The band of the O-H stretch of weakly hydrogen-bonded OH bonded to Si (the higher in wavenumber of 2 such; 3 modes per cell) at the reacting site after the step O-SiMe3* + [AlMe2(OiPr)]2 → O-Al2Me3(OiPr)2* + SiMe4 (earlier: SiMe3(NMe2) binds at O-H and loses NMe2 as HNMe2) on SiO₂(101) (α-cristobalite, 4.9 single silanols/nm²) (simulation cell of 1.6 nm²) was studied in rev-vdW-DF2 (remark: such values missed their lab check in r2SCAN+rVV10; the product may have lower forms), where its intensity-weighted centroid of the harmonic frequencies equals 3614 1/cm.